Computed values

Formula  Symmetry  System  Theory  Result
Hg2CoPd3Se6  P-3m1  -  PBEsol+DMFT at 600 K with a fixed double counting  smaller of the magnetic-ion shares of the valence and conduction band edge states in DMFT, taken as 0 when no gap exists or a wide band sets it 0.0 %
CdMn6O8 (cadmium manganese oxide)  Fm-3m, no. 225  double counting: following, kelvin: 600  PBEsol+DMFT at 600 K  smaller of the magnetic-ion shares of the valence and conduction band edge states in DMFT, taken as 0 when no gap exists or a wide band sets it 0.0 %; average long-lived magnetic moment of the Mn atoms from DMFT 4.6 Bohr magnetons
intermetallic FeCoIrAl  F-43m, no. 216  double counting: fixed, kelvin: 600  PBEsol+DMFT at 600 K with a fixed double counting  smaller of the magnetic-ion shares of the valence and conduction band edge states in DMFT, taken as 0 when no gap exists or a wide band sets it 0.0 %
VO (vanadium oxide)  Pmmn, no. 59  double counting: following, kelvin: 600  PBEsol+DMFT at 600 K  smaller of the magnetic-ion shares of the valence and conduction band edge states in DMFT, taken as 0 when no gap exists or a wide band sets it 92 %
MnGe(BO3)2  R-3, no. 148  double counting: following, kelvin: 600  PBEsol+DMFT at 600 K with no U on the anions  smaller of the magnetic-ion shares of the valence and conduction band edge states in DMFT, taken as 0 when no gap exists or a wide band sets it 4 %
SrCo(TeO3)2  P21/c, no. 14  double counting: following, kelvin: 600  PBEsol+DMFT at 600 K  smaller of the magnetic-ion shares of the valence and conduction band edge states in DMFT, taken as 0 when no gap exists or a wide band sets it 4 %; average long-lived magnetic moment of the Co atoms from DMFT 2.9 Bohr magnetons
rutile NiF2  -  double counting: following, kelvin: 600  PBEsol+DMFT at 600 K  smaller of the magnetic-ion shares of the valence and conduction band edge states in DMFT, taken as 0 when no gap exists or a wide band sets it 88 %
B20 MnSi  -  double counting: fixed, kelvin: 600  PBEsol+DMFT at 600 K with a fixed double counting  smaller of the magnetic-ion shares of the valence and conduction band edge states in DMFT, taken as 0 when no gap exists or a wide band sets it 0.0 %; average long-lived magnetic moment of the Mn atoms from DMFT 0.8 Bohr magnetons
Mg3CoO4 (magnesium cobalt oxide)  I4/mmm, no. 139  double counting: following, kelvin: 600  PBEsol+DMFT at 600 K  smaller of the magnetic-ion shares of the valence and conduction band edge states in DMFT, taken as 0 when no gap exists or a wide band sets it 85 %; average long-lived magnetic moment of the Co atoms from DMFT 2.9 Bohr magnetons
intermetallic Fe3Ir3Ga2  P4/mmm, no. 123  double counting: fixed, kelvin: 600  PBEsol+DMFT at 600 K with a fixed double counting  smaller of the magnetic-ion shares of the valence and conduction band edge states in DMFT, taken as 0 when no gap exists or a wide band sets it 0.0 %; average long-lived magnetic moment of the Fe atoms from DMFT 2.4 Bohr magnetons
Ac4NiMn3O12 (actinium nickel manganese oxide)  R-3, no. 148  double counting: following, kelvin: 600  PBEsol+DMFT at 600 K  smaller of the magnetic-ion shares of the valence and conduction band edge states in DMFT, taken as 0 when no gap exists or a wide band sets it 9 %
intermetallic Ti2Bi  I4/mmm, no. 139  double counting: fixed, kelvin: 600  PBEsol+DMFT at 600 K with a fixed double counting  smaller of the magnetic-ion shares of the valence and conduction band edge states in DMFT, taken as 0 when no gap exists or a wide band sets it 0.0 %
Pd2V3TeS6  P-62m  -  PBEsol+DMFT at 600 K with a fixed double counting  smaller of the magnetic-ion shares of the valence and conduction band edge states in DMFT, taken as 0 when no gap exists or a wide band sets it 0.0 %
MnTcO3 (manganese technetium oxide)  R3c, no. 161  double counting: following, kelvin: 600  PBEsol+DMFT at 600 K  smaller of the magnetic-ion shares of the valence and conduction band edge states in DMFT, taken as 0 when no gap exists or a wide band sets it 65 %
LiFe2Ni6Ge4 (lithium iron nickel germanide)  P6/mmm, no. 191  double counting: fixed, kelvin: 600  PBEsol+DMFT at 600 K with a fixed double counting  smaller of the magnetic-ion shares of the valence and conduction band edge states in DMFT, taken as 0 when no gap exists or a wide band sets it 0.0 %
SrBiCrTcO6  R3, no. 146  double counting: following, kelvin: 600  PBEsol+DMFT at 600 K  smaller of the magnetic-ion shares of the valence and conduction band edge states in DMFT, taken as 0 when no gap exists or a wide band sets it 49 %